First-principles data

hydroxylated α-cristobalite SiO2(101) (single silanols, 4.9 OH/nm²), O atom (bonded to C and Al; accepting an H bond from O; one of 2 alike) of intact adsorbed Al(OiPr)3, coverage 0.61 per nm²
functional: r2SCAN on r2SCAN+rVV10 geometries
Bader charge of O (ground state): -1.37 e
Bader charge of O (with the core hole, counting its charge): -0.77 e
adsorbate's gain of Bader electrons with the core hole (which overstates the charge transfer): 0.09
range of the initial-state O 1s shifts over the like atoms (highest less lowest): 0.15 eV

hydroxylated m-HfO2(001) at a bridging OH coverage of 7.6 nm⁻², surface O atom (bonded to 2 Hf; accepting an H bond from N; 0.8 Å below the adsorbate-free surface's top heavy atom) beside reacted Hf(NMe2)4 (turned into C8H25HfN4 (with H from the slab, on Hf and O)), coverage 0.95 per nm²
functional: r2SCAN on r2SCAN+rVV10 geometries
remark: other products may be lower
Bader charge of O (ground state): -1.27 e
Bader charge of O (with the core hole, counting its charge): -0.77 e